Relaxed structures from a DFT study of Ru on Sn's site in Zn2SnO4 (P4122)

They can include metastable forms and reference structures, such as a clean host or a free molecule. Learned potentials proposed many of the starting structures, and made any amorphous part.

A periodic cell (O64RuSn15Zn32, charge -2), relaxed in r2SCAN with forces of up to 0.15 eV/Å left:
112
Lattice="6.133 6.133 -8.6148 6.133 -6.133 -8.6148 -6.133 6.133 -8.6148" pbc="T T T"
Zn 4.766 6.138 -23.702
O 6.082 4.567 -23.642
O 4.559 3.207 -21.625
O 4.567 6.078 -21.599
O 7.71 3.204 -21.457
Zn 6.135 4.766 -21.542
Zn 4.573 7.689 -20.459
O 2.943 4.566 -19.478
O 2.891 1.542 -19.354
O 6.192 1.571 -19.352
Sn 7.561 3.069 -19.384
O 6.195 4.577 -19.445
O 9.056 1.582 -19.305
O 2.927 7.704 -19.302
Zn 4.571 4.544 -18.296
O 7.695 0.068 -17.292
O 7.719 2.937 -17.32
O 1.538 2.959 -17.321
O 1.566 6.193 -17.28
O 1.579 9.057 -17.317
O 4.572 0.055 -17.16
O 10.702 0.068 -17.174
Zn 0.068 1.378 -17.217
Zn 6.067 1.38 -17.248
Sn 9.199 1.435 -17.234
Ru 3.063 1.477 -17.231
O 4.566 6.192 -17.183
Sn 3.067 7.562 -17.231
O 4.594 2.959 -17.145
Zn 1.56 4.543 -16.169
Zn 7.67 4.567 -16.146
O 9.342 1.581 -15.161
O 3.205 7.704 -15.161
Zn 4.695 0.009 -15.129
O 3.246 1.544 -15.11
O -0.06 1.571 -15.114
O 6.082 1.562 -15.136
Sn 4.674 3.042 -15.1
Sn -1.428 3.069 -15.08
Zn -1.385 6.135 -15.077
Zn 4.743 6.111 -15.08
O -0.062 7.698 -15.136
Sn -1.426 9.207 -15.082
O 6.066 -1.568 -15.018
O 9.34 -1.576 -15.003
O -0.064 4.577 -15.02
O 3.187 4.567 -14.988
O 6.061 4.56 -15.016
Zn 1.603 1.556 -14.045
Zn 7.678 1.557 -14.018
Zn 1.559 7.69 -14.005
O 4.551 -2.937 -13.006
O 4.571 -0.069 -12.966
O -1.58 3.204 -13.007
O 4.553 3.213 -13
O -1.569 6.075 -12.982
O 4.558 6.08 -12.976
Sn 3.07 -1.431 -12.923
Zn 6.136 -1.373 -12.924
Sn 9.197 -1.431 -12.928
O 1.568 -0.056 -12.869
O 7.705 -0.053 -12.874
Sn 3.068 4.7 -12.923
Zn -0.003 4.764 -12.922
Zn 6.128 4.759 -12.925
O 1.565 6.077 -12.866
O 7.712 -2.919 -12.848
O 1.572 3.206 -12.84
O 7.712 3.196 -12.846
Zn 4.578 1.558 -11.859
Zn -1.602 7.689 -11.807
O 2.93 -1.576 -10.852
O -3.191 4.523 -10.863
O 6.205 -1.574 -10.834
Zn 1.384 0.002 -10.774
Zn 7.522 -0.023 -10.768
Sn 1.425 3.073 -10.77
Sn 7.561 3.062 -10.776
O 0.05 4.567 -10.824
O 2.925 4.557 -10.848
O 6.199 4.565 -10.832
Zn 1.367 6.138 -10.764
O 6.181 -4.572 -10.715
Sn 7.59 -3.095 -10.748
O 0.06 1.565 -10.713
O 2.927 1.584 -10.686
O 6.194 1.554 -10.718
Zn 4.593 -1.567 -9.705
Zn -1.578 4.626 -9.666
Zn 4.586 4.596 -9.7
O 1.568 0.061 -8.668
O 1.577 2.933 -8.696
O -4.571 6.185 -8.691
O 4.564 0.059 -8.568
Zn -0.004 1.37 -8.614
Sn 3.067 1.436 -8.617
Zn 6.136 1.37 -8.62
O 4.547 -3.197 -8.531
O -1.579 2.925 -8.534
O 4.556 2.933 -8.541
Zn -4.555 4.624 -7.569
Zn 1.545 4.597 -7.536
O -0.062 1.554 -6.517
O 3.205 1.585 -6.548
Sn -1.429 3.062 -6.461
O 3.201 -1.578 -6.384
O -2.943 4.522 -6.371
Zn 1.554 1.559 -5.375
Sn 3.059 -1.433 -4.313
O 1.56 -0.069 -4.268
Zn -1.546 1.557 -3.218
Zn 1.436 0.011 -2.106

A periodic cell (O64RuSn15Zn32, charge -2, atomic moments summing to 1.7 μB), relaxed in r2SCAN with forces of up to 0.24 eV/Å left:
112
Lattice="6.133 6.133 -8.6148 6.133 -6.133 -8.6148 -6.133 6.133 -8.6148" pbc="T T T"
Zn 4.765 6.137 -23.701
O 6.086 4.572 -23.644
O 4.561 3.207 -21.624
O 4.57 6.082 -21.602
O 7.707 3.206 -21.451
Zn 6.134 4.766 -21.541
Zn 4.571 7.691 -20.459
O 2.935 4.562 -19.481
Sn 7.557 3.065 -19.377
O 6.19 4.573 -19.442
O 2.897 1.546 -19.337
O 6.183 1.566 -19.333
O 9.055 1.579 -19.305
O 2.925 7.705 -19.303
Zn 4.564 4.551 -18.305
O 1.597 0.068 -17.304
O 7.691 0.064 -17.289
O 1.583 2.941 -17.315
O 7.711 2.933 -17.312
O 1.567 6.189 -17.282
O 1.578 9.063 -17.317
O 4.536 0.069 -17.161
O 10.706 0.066 -17.177
Zn 0.058 1.371 -17.224
Zn 6.076 1.371 -17.241
Sn 9.197 1.434 -17.235
Ru 3.064 1.478 -17.233
O 4.565 6.187 -17.182
Sn 3.068 7.566 -17.23
O 4.547 2.94 -17.149
Zn 1.567 4.55 -16.161
Zn 7.676 4.569 -16.145
O 9.343 1.579 -15.163
O 3.206 7.704 -15.158
Zn 4.699 0.008 -15.116
O 3.238 1.546 -15.129
O -0.051 1.567 -15.132
O 6.081 1.56 -15.144
Sn 4.679 3.042 -15.087
Sn -1.424 3.067 -15.085
Zn -1.38 6.135 -15.078
Zn 4.746 6.116 -15.081
O -0.057 7.697 -15.137
Sn -1.423 9.206 -15.082
O 6.065 -1.561 -15.023
O 9.342 -1.574 -15.006
O -0.058 4.574 -15.023
O 3.195 4.563 -14.986
O 6.06 4.557 -15.019
Zn 1.596 1.558 -14.036
Zn 7.681 1.557 -14.018
Zn 1.56 7.692 -14.003
O 4.555 -2.934 -13.003
O 4.57 -0.063 -12.969
O -1.576 3.205 -13.012
O 4.554 3.211 -12.998
O -1.568 6.077 -12.982
O 4.562 6.079 -12.976
Sn 3.07 -1.43 -12.924
Zn 6.134 -1.369 -12.926
Sn 9.203 -1.428 -12.936
O 1.567 -0.054 -12.869
O 7.703 -0.053 -12.875
Sn 3.064 4.702 -12.919
Zn -0.002 4.765 -12.922
Zn 6.13 4.762 -12.922
O 1.563 6.08 -12.863
O 7.712 -2.92 -12.848
O 1.57 3.206 -12.842
O 7.709 3.199 -12.849
Zn 4.574 1.558 -11.85
Zn -1.595 7.69 -11.815
O 2.926 -1.578 -10.851
O -3.196 4.532 -10.863
Sn 7.583 -3.096 -10.758
O 6.205 -1.577 -10.831
Zn 1.378 0.002 -10.772
Zn 7.518 -0.017 -10.768
Sn 1.421 3.073 -10.77
Sn 7.56 3.064 -10.777
O 0.047 4.572 -10.821
O 2.923 4.558 -10.846
O 6.199 4.573 -10.827
Zn 1.368 6.137 -10.765
O 6.181 -4.574 -10.706
O 0.055 1.563 -10.712
O 2.922 1.581 -10.687
O 6.192 1.555 -10.716
Zn 4.588 -1.566 -9.705
Zn -1.581 4.621 -9.673
Zn 4.582 4.587 -9.699
O 1.565 0.057 -8.668
O 1.574 2.929 -8.696
O 4.567 0.055 -8.568
Zn -0.006 1.37 -8.614
Sn 3.068 1.434 -8.616
Zn 6.136 1.37 -8.618
O 4.553 -3.201 -8.536
O -1.577 2.932 -8.536
O 4.559 2.93 -8.541
Zn -4.552 4.619 -7.564
Zn 1.549 4.586 -7.537
O -0.06 1.556 -6.518
O 3.209 1.581 -6.546
Sn -1.429 3.062 -6.461
O 3.205 -1.578 -6.385
O -2.938 4.531 -6.373
Zn 1.559 1.56 -5.383
Sn 3.062 -1.432 -4.313
O 1.562 -0.063 -4.267
Zn -1.549 1.557 -3.219
Zn 1.431 0.011 -2.122

A periodic cell (O64RuSn15Zn32, atomic moments summing to 1.9 μB), relaxed in r2SCAN with forces of up to 0.21 eV/Å left:
112
Lattice="6.133 6.133 -8.6148 6.133 -6.133 -8.6148 -6.133 6.133 -8.6148" pbc="T T T"
Zn 4.749 6.131 -23.696
O 4.559 3.207 -21.628
O 4.562 6.072 -21.596
O 7.709 3.204 -21.452
Zn 6.135 4.763 -21.541
Zn 4.572 7.687 -20.461
O 2.928 4.559 -19.476
Sn 7.568 3.064 -19.381
O 6.195 4.566 -19.439
O 2.944 1.578 -19.277
O 6.194 1.564 -19.321
O 9.064 1.577 -19.302
O 2.923 7.71 -19.302
Zn 4.568 4.573 -18.318
O 1.64 0.085 -17.277
O 7.69 0.063 -17.284
O 1.622 2.928 -17.309
O 7.709 2.93 -17.315
O 1.57 6.192 -17.283
O 1.579 9.065 -17.321
O 4.489 0.089 -17.193
O 10.705 0.063 -17.182
Zn 0.032 1.372 -17.222
Zn 6.101 1.375 -17.243
Sn 9.197 1.436 -17.234
Ru 3.067 1.472 -17.233
O 4.513 2.93 -17.157
O 4.562 6.193 -17.181
Sn 3.067 7.573 -17.231
Zn 7.687 4.575 -16.152
Zn 1.565 4.572 -16.147
O 3.186 1.581 -15.191
O 6.059 1.555 -15.154
O 9.334 1.577 -15.165
O 3.208 7.71 -15.162
Zn 4.713 0.005 -15.094
O -0.062 1.564 -15.144
Sn -1.436 3.065 -15.081
Sn 4.685 3.058 -15.088
Zn -1.378 6.135 -15.079
Zn 4.752 6.128 -15.079
O -0.057 7.697 -15.133
Sn -1.428 9.198 -15.082
O 3.209 -1.577 -14.991
O 6.063 -1.557 -15.031
O 9.339 -1.581 -14.997
O -0.062 4.566 -15.025
O 3.204 4.559 -14.988
O 6.063 4.557 -15.03
O -0.055 10.703 -15.034
Zn 1.559 1.56 -14.017
Zn 7.679 1.561 -14.013
Zn 1.56 7.689 -14.003
O 4.561 -2.926 -13.007
O 4.561 -0.058 -12.979
O -1.578 3.203 -13.011
O 4.549 3.196 -13.015
O -1.572 6.075 -12.974
O 4.566 6.074 -12.973
Sn 3.067 -1.439 -12.922
Zn 6.133 -1.37 -12.924
Sn 9.196 -1.439 -12.928
O 1.571 -0.058 -12.876
O 7.699 -0.059 -12.878
Sn 3.068 4.695 -12.921
Zn -0.003 4.763 -12.922
Zn 6.132 4.762 -12.923
O 1.568 6.072 -12.869
O 7.715 -2.937 -12.837
O 1.573 3.207 -12.837
O 7.703 3.206 -12.844
Zn 4.571 1.555 -11.842
Zn -1.561 7.694 -11.832
O 2.926 -1.577 -10.855
O -3.207 4.554 -10.86
O 2.925 4.552 -10.854
Sn 7.581 -3.076 -10.766
O 6.201 -1.578 -10.817
Zn 1.377 0.002 -10.771
Zn 7.512 -0.007 -10.771
Sn 1.428 3.064 -10.766
Sn 7.563 3.066 -10.775
O 0.055 4.569 -10.816
O 6.2 4.576 -10.818
Zn 1.383 6.132 -10.77
O 6.205 -4.577 -10.698
O 0.056 1.563 -10.715
O 2.924 1.577 -10.686
O 6.193 1.561 -10.717
Zn 4.576 -1.561 -9.696
Zn -1.573 4.587 -9.691
Zn 4.576 4.574 -9.696
O 1.569 0.058 -8.668
O 1.575 2.928 -8.699
O 4.562 0.058 -8.567
Zn 0 1.37 -8.616
Sn 3.065 1.437 -8.619
Zn 6.132 1.369 -8.616
O 4.557 -3.205 -8.534
O -1.579 2.933 -8.529
O 4.557 2.926 -8.535
Zn -4.56 4.588 -7.545
Zn 1.554 4.576 -7.538
O 3.209 1.577 -6.551
O -0.06 1.563 -6.517
Sn -1.432 3.065 -6.46
O 3.205 -1.577 -6.381
Zn 1.563 1.556 -5.392
Sn 3.064 -1.44 -4.314
O 1.571 -0.058 -4.258
Zn -1.546 1.56 -3.225
Zn 1.417 0.003 -2.143

A periodic cell (O64RuSn15Zn32, charge +2, atomic moments summing to 1.9 μB), relaxed in r2SCAN with forces of up to 0.16 eV/Å left:
112
Lattice="6.133 6.133 -8.6148 6.133 -6.133 -8.6148 -6.133 6.133 -8.6148" pbc="T T T"
Zn 4.733 6.117 -23.693
O 6.08 4.574 -23.647
O 4.561 3.204 -21.615
O 4.566 6.076 -21.601
Zn 6.135 4.762 -21.538
O 7.714 3.206 -21.449
Zn 4.569 7.686 -20.458
O 2.93 4.552 -19.469
Sn 7.581 3.069 -19.382
O 6.194 4.559 -19.433
O 6.187 1.556 -19.277
O 9.066 1.573 -19.3
O 2.921 7.725 -19.299
O 2.96 1.565 -19.217
Zn 4.572 4.599 -18.327
O 7.688 0.054 -17.282
O 4.451 0.156 -17.268
O 1.668 2.883 -17.292
O 7.702 2.923 -17.31
O 1.572 6.193 -17.29
O 1.582 9.082 -17.317
O 10.709 0.057 -17.183
O 1.681 0.156 -17.202
Ru 3.067 1.447 -17.235
Zn 6.17 1.407 -17.232
Sn 9.197 1.427 -17.234
O 4.464 2.883 -17.173
O 4.561 6.192 -17.175
Sn 3.068 7.58 -17.229
Zn 1.561 4.601 -16.138
Zn 1.573 10.669 -16.113
O 3.172 1.564 -15.25
O 6.029 1.541 -15.197
O -0.056 1.559 -15.189
O 9.333 1.575 -15.167
O 3.209 7.724 -15.162
Sn -1.449 3.074 -15.078
Sn 4.675 3.076 -15.085
Zn -1.377 6.14 -15.078
Zn 4.761 6.143 -15.075
O -0.05 7.697 -15.133
Sn -1.426 9.193 -15.075
O 9.343 -1.584 -14.997
O 3.236 -1.535 -15.005
O 6.064 -1.55 -15.041
Zn 4.739 -0.009 -15.029
O 6.059 4.548 -15.05
O -0.06 4.561 -15.031
O 3.201 4.552 -14.996
Zn 1.53 1.56 -14.002
Zn 7.689 1.554 -14.006
Zn 1.562 7.689 -14.002
O 4.568 -2.925 -13.005
O 4.568 -0.054 -12.969
O -1.581 3.204 -13.011
O 4.541 3.184 -13.031
O -1.574 6.075 -12.965
O 4.573 6.064 -12.973
Sn 3.071 -1.437 -12.917
Zn 6.134 -1.388 -12.916
Sn 9.202 -1.437 -12.934
O 1.573 -0.057 -12.886
O 7.692 -0.067 -12.878
Sn 3.063 4.696 -12.916
Zn 6.131 4.742 -12.935
Zn -0.003 4.761 -12.925
O 1.565 6.076 -12.863
O 7.723 -2.947 -12.82
O 1.571 3.204 -12.848
O 7.697 3.208 -12.846
Zn 4.565 1.56 -11.828
Zn -1.531 7.692 -11.849
Zn 4.576 7.685 -11.847
O 2.928 -1.574 -10.853
O 2.922 4.548 -10.853
Sn 7.589 -3.059 -10.767
O 6.204 -1.585 -10.801
Zn 1.376 0.006 -10.771
Zn 7.504 0.008 -10.775
Sn 1.425 3.059 -10.773
Sn 7.553 3.066 -10.773
O -3.239 4.598 -10.848
O 0.052 4.572 -10.817
O 6.198 4.583 -10.81
Zn 1.399 6.115 -10.771
O 6.235 -4.593 -10.654
O 0.05 1.563 -10.715
O 2.921 1.574 -10.689
O 6.188 1.565 -10.712
Zn 4.568 -1.544 -9.689
Zn -1.576 4.535 -9.739
Zn 4.568 4.555 -9.691
O 1.567 0.06 -8.675
O 1.572 2.921 -8.705
Zn 6.097 -4.725 -8.619
O 4.564 0.059 -8.56
Zn 0.003 1.369 -8.617
Sn 3.066 1.436 -8.618
Zn 6.129 1.369 -8.615
O 4.562 -3.212 -8.537
O 4.561 2.921 -8.53
O -1.582 2.95 -8.535
Zn 1.563 -1.541 -7.545
Zn 1.563 4.553 -7.543
O -0.055 1.566 -6.521
O 3.212 1.575 -6.547
Sn -1.423 3.064 -6.464
O 3.203 -1.573 -6.384
Zn 1.569 1.559 -5.406
Sn 3.062 -1.438 -4.321
O 1.564 -0.056 -4.267
Zn 1.389 -0.01 -2.207

A periodic cell (O64RuSn15Zn32, charge -4), relaxed in r2SCAN with forces of up to 0.14 eV/Å left:
112
Lattice="6.133 6.133 -8.6148 6.133 -6.133 -8.6148 -6.133 6.133 -8.6148" pbc="T T T"
Zn 4.767 6.127 -23.696
O 6.088 4.56 -23.63
O 4.563 3.203 -21.618
O 4.568 6.073 -21.596
Sn 3.065 4.69 -21.53
Zn 6.138 4.763 -21.539
O 7.705 3.201 -21.447
Zn 4.569 7.688 -20.458
O 2.936 4.573 -19.469
O 2.885 1.544 -19.355
Sn 7.556 3.064 -19.374
O 6.188 4.575 -19.443
O 6.194 1.559 -19.35
O 9.053 1.572 -19.298
O 2.925 7.693 -19.3
Zn 4.564 4.538 -18.289
O 7.698 0.061 -17.287
Zn 6.036 1.362 -17.256
O 7.721 2.934 -17.312
O 1.504 2.965 -17.31
O 1.562 6.186 -17.278
O 1.569 9.037 -17.309
O 10.701 0.062 -17.163
Zn 0.098 1.362 -17.193
Sn 9.2 1.435 -17.225
Ru 3.067 1.481 -17.224
O 4.571 6.185 -17.174
Zn 0.001 7.499 -17.229
Sn 3.066 7.557 -17.224
O 4.597 0.005 -17.138
O 4.627 2.964 -17.141
Zn 1.568 4.539 -16.161
Zn 7.678 4.56 -16.139
O 9.346 1.572 -15.152
O 3.208 7.693 -15.15
Zn 4.702 0.008 -15.127
O 3.249 1.544 -15.096
O -0.06 1.559 -15.1
O 6.103 1.551 -15.125
Sn 4.68 3.026 -15.105
Sn -1.422 3.063 -15.079
Zn -1.381 6.128 -15.069
Zn 4.75 6.107 -15.077
O -0.054 7.686 -15.131
Sn -1.423 9.197 -15.073
O 6.081 -1.575 -15.005
O 9.34 -1.579 -14.993
O -0.057 4.575 -15.009
O 3.196 4.574 -14.981
O 6.072 4.558 -15.003
Zn 1.609 1.559 -14.039
Zn 7.689 1.558 -14.004
Zn 1.563 7.686 -13.994
O 4.555 -2.935 -13
O 4.573 -0.068 -12.963
O -1.573 3.201 -13.005
O 4.561 3.207 -12.995
O -1.568 6.078 -12.977
O 4.559 6.079 -12.973
Sn 3.069 -1.434 -12.919
Zn 6.138 -1.374 -12.923
O 1.568 -0.053 -12.86
O 7.707 -0.055 -12.863
Sn 3.069 4.691 -12.921
Zn -0.004 4.762 -12.916
Zn 6.127 4.757 -12.918
O 1.565 6.073 -12.854
O 7.704 -2.926 -12.84
O 1.57 3.204 -12.832
O 7.71 3.198 -12.837
Zn 4.576 1.556 -11.852
Zn -1.607 7.689 -11.797
O -3.194 4.516 -10.863
O 2.928 -1.576 -10.845
O 6.194 -1.575 -10.836
Zn 1.38 -0.005 -10.768
Zn 7.516 -0.026 -10.761
Sn 1.423 3.064 -10.764
Sn 7.56 3.06 -10.765
O 0.044 4.559 -10.823
O 2.926 4.555 -10.842
O 6.184 4.558 -10.835
Zn 1.365 6.126 -10.753
O 6.162 -4.582 -10.711
Sn 7.584 -3.107 -10.729
O 6.19 1.547 -10.71
O 0.054 1.553 -10.708
O 2.926 1.571 -10.683
Zn 4.589 -1.574 -9.699
Zn -1.586 4.608 -9.656
Zn 4.583 4.587 -9.688
O 1.566 0.049 -8.665
O 1.572 2.923 -8.691
O -4.596 6.139 -8.701
O 4.566 0.049 -8.558
Zn -0.002 1.366 -8.612
Sn 3.066 1.431 -8.611
O 4.545 -3.199 -8.525
O -1.57 2.904 -8.528
O 4.56 2.923 -8.532
Zn -4.547 4.609 -7.567
Zn 1.551 4.585 -7.534
O -0.058 1.547 -6.513
O 3.206 1.571 -6.538
Sn -1.429 3.06 -6.458
O 3.206 -1.577 -6.378
O -2.939 4.517 -6.36
Zn 1.555 1.556 -5.369
Sn 3.064 -1.435 -4.304
O 1.56 -0.069 -4.258
Zn -1.557 1.559 -3.216
Zn 1.43 0.008 -2.097

A periodic cell (O64RuSn15Zn32, charge -1, atomic moments summing to 1 μB), relaxed in r2SCAN with forces of up to 0.28 eV/Å left:
112
Lattice="6.133 6.133 -8.6148 6.133 -6.133 -8.6148 -6.133 6.133 -8.6148" pbc="T T T"
Zn 4.766 6.135 -23.703
O 4.561 3.205 -21.628
O 4.568 6.075 -21.602
O 7.708 3.203 -21.453
Zn 6.136 4.763 -21.544
Zn 4.574 7.688 -20.463
O 2.939 4.562 -19.481
Sn 7.562 3.064 -19.382
O 6.194 4.57 -19.442
O 2.894 1.549 -19.343
O 6.186 1.567 -19.338
O 9.057 1.578 -19.305
O 2.929 7.704 -19.303
Zn 4.569 4.549 -18.303
O 1.596 0.065 -17.309
O 7.695 0.064 -17.291
O 1.583 2.939 -17.325
O 7.714 2.933 -17.318
O 1.571 6.19 -17.282
O 1.58 9.061 -17.323
O 4.542 0.065 -17.165
O 10.704 0.064 -17.18
Zn 0.058 1.367 -17.226
Zn 6.077 1.37 -17.242
Sn 9.199 1.435 -17.236
Ru 3.069 1.472 -17.234
O 4.564 6.189 -17.184
Zn 0.005 7.501 -17.234
Sn 3.069 7.568 -17.232
O 4.549 2.941 -17.147
Zn 1.567 4.546 -16.167
Zn 7.675 4.568 -16.148
O 9.345 1.578 -15.167
O 3.205 7.703 -15.163
Zn 4.7 0.008 -15.118
O 3.241 1.547 -15.127
O -0.052 1.567 -15.132
O 6.083 1.561 -15.144
Sn 4.683 3.041 -15.085
Sn -1.427 3.066 -15.084
Zn -1.38 6.132 -15.08
Zn 4.745 6.114 -15.081
O -0.059 7.696 -15.137
Sn -1.425 9.204 -15.083
O 6.064 -1.566 -15.026
O 9.341 -1.578 -15.007
O -0.059 4.571 -15.027
O 3.195 4.56 -14.989
O 6.06 4.557 -15.022
O -0.049 10.7 -15.035
Zn 1.598 1.557 -14.038
Zn 7.683 1.556 -14.019
Zn 1.56 7.689 -14.004
O 4.553 -2.937 -13.007
O 4.569 -0.068 -12.969
O -1.576 3.202 -13.014
O 4.554 3.209 -12.999
O -1.57 6.073 -12.982
O 4.56 6.075 -12.975
O 7.713 -2.922 -12.857
Sn 3.071 -1.436 -12.925
Zn 6.135 -1.372 -12.927
Sn 9.2 -1.435 -12.935
O 1.57 -0.059 -12.873
O 7.707 -0.057 -12.879
Sn 3.067 4.697 -12.921
Zn -0.003 4.763 -12.924
Zn 6.13 4.76 -12.924
O 1.566 6.075 -12.868
O 1.573 3.206 -12.843
O 7.711 3.196 -12.849
Zn 4.578 1.555 -11.854
Zn -1.596 7.689 -11.815
O 2.928 -1.58 -10.855
O -3.193 4.529 -10.867
Sn 7.584 -3.091 -10.772
O 6.206 -1.576 -10.831
Zn 1.382 -0.002 -10.775
Zn 7.522 -0.019 -10.771
Sn 1.425 3.071 -10.776
Sn 7.566 3.063 -10.781
O 0.051 4.568 -10.822
O 2.925 4.555 -10.849
O 6.202 4.568 -10.828
Zn 1.369 6.136 -10.767
O 6.185 -4.572 -10.71
O 0.061 1.562 -10.716
O 2.925 1.581 -10.685
O 6.198 1.556 -10.719
Zn 4.589 -1.566 -9.706
Zn -1.578 4.619 -9.675
Zn 4.585 4.585 -9.701
O 1.569 0.059 -8.669
O 1.578 2.927 -8.703
O 4.567 0.056 -8.57
Zn -0.004 1.368 -8.616
Sn 3.07 1.432 -8.617
O 4.554 -3.201 -8.535
O -1.576 2.929 -8.534
O 4.558 2.928 -8.54
Zn -4.551 4.618 -7.568
Zn 1.547 4.586 -7.54
O 3.21 1.581 -6.55
O -0.062 1.556 -6.519
Sn -1.432 3.06 -6.462
O 3.205 -1.581 -6.385
O -2.938 4.527 -6.373
Zn 1.558 1.556 -5.384
Sn 3.062 -1.438 -4.315
O 1.564 -0.069 -4.273
Zn -1.547 1.556 -3.221
Zn 1.433 0.01 -2.127

A periodic cell (O64RuSn15Zn32, charge +1, atomic moments summing to 2.9 μB), relaxed in r2SCAN with forces of up to 0.21 eV/Å left:
112
Lattice="6.133 6.133 -8.6148 6.133 -6.133 -8.6148 -6.133 6.133 -8.6148" pbc="T T T"
Zn 4.741 6.128 -23.693
O 6.08 4.573 -23.649
O 4.56 3.204 -21.62
O 4.566 6.073 -21.595
O 7.714 3.208 -21.456
Zn 6.135 4.763 -21.539
Zn 4.572 7.688 -20.46
O 2.926 4.549 -19.471
Sn 7.575 3.065 -19.386
O 6.194 4.561 -19.436
O 6.197 1.562 -19.311
O 9.071 1.577 -19.302
O 2.923 7.718 -19.301
O 2.967 1.575 -19.217
Zn 4.571 4.585 -18.323
O 7.69 0.058 -17.282
O 1.638 2.896 -17.299
O 7.705 2.926 -17.314
O 1.57 6.19 -17.288
O 1.581 9.073 -17.318
O 1.666 0.123 -17.235
O 4.465 0.123 -17.232
O 10.707 0.058 -17.183
Zn 6.138 1.387 -17.239
Sn 9.199 1.431 -17.233
Ru 3.066 1.452 -17.234
O 4.494 2.896 -17.164
O 4.561 6.19 -17.178
Sn 3.066 7.573 -17.232
Zn 1.559 4.586 -16.141
Zn 1.574 10.69 -16.134
O 3.166 1.576 -15.25
O 6.032 1.546 -15.16
O -0.064 1.562 -15.154
O 9.327 1.577 -15.164
O 3.209 7.718 -15.164
Zn 4.739 -0.011 -15.061
Sn -1.442 3.065 -15.08
Sn 4.689 3.074 -15.085
Zn -1.379 6.137 -15.079
Zn 4.758 6.139 -15.078
O -0.056 7.698 -15.133
Sn -1.428 9.199 -15.078
O 6.069 -1.557 -15.038
O 9.342 -1.581 -14.997
O 3.228 -1.55 -15.001
O 3.205 4.549 -14.995
O -0.064 4.563 -15.027
O 6.066 4.558 -15.041
Zn 1.532 1.561 -14.004
Zn 7.678 1.557 -14.008
Zn 1.561 7.689 -14.004
O 4.568 -2.925 -13.007
O 4.562 -0.053 -12.977
O -1.583 3.207 -13.009
O 4.54 3.189 -13.026
O -1.576 6.076 -12.968
O 4.57 6.067 -12.975
Sn 3.071 -1.438 -12.922
Zn 6.132 -1.377 -12.921
Sn 9.204 -1.437 -12.933
O 1.575 -0.056 -12.882
O 7.696 -0.065 -12.876
Sn 3.062 4.696 -12.919
Zn -0.003 4.763 -12.923
Zn 6.133 4.754 -12.928
O 1.567 6.073 -12.871
O 7.725 -2.942 -12.822
O 1.572 3.204 -12.844
O 7.696 3.208 -12.843
Zn 4.566 1.558 -11.834
Zn -1.532 7.693 -11.847
O 2.927 -1.575 -10.856
O 2.922 4.552 -10.855
Sn 7.575 -3.061 -10.763
O 6.199 -1.577 -10.81
Zn 1.377 0.002 -10.771
Zn 7.506 0.005 -10.773
Sn 1.427 3.065 -10.771
Sn 7.558 3.065 -10.773
O -3.229 4.583 -10.85
O 0.052 4.572 -10.815
O 6.196 4.576 -10.812
Zn 1.391 6.127 -10.772
O 6.231 -4.587 -10.69
O 0.055 1.564 -10.715
O 2.921 1.577 -10.686
O 6.188 1.565 -10.714
Zn 4.568 -1.552 -9.692
Zn -1.575 4.555 -9.716
Zn 4.567 4.566 -9.694
O 1.569 0.06 -8.673
O 1.574 2.925 -8.703
Zn 6.126 -4.748 -8.611
O 4.563 0.058 -8.563
Zn 0.002 1.368 -8.617
Sn 3.067 1.437 -8.617
Zn 6.13 1.367 -8.615
O 4.56 -3.208 -8.536
O -1.581 2.939 -8.531
O 4.559 2.925 -8.532
Zn 1.564 -1.55 -7.544
Zn 1.565 4.566 -7.542
O -0.056 1.566 -6.52
O 3.211 1.577 -6.548
Sn -1.427 3.065 -6.462
O 3.205 -1.576 -6.379
Zn 1.567 1.56 -5.399
Sn 3.061 -1.438 -4.314
O 1.569 -0.053 -4.259
Zn -1.546 1.555 -3.229
Zn 1.391 -0.011 -2.175
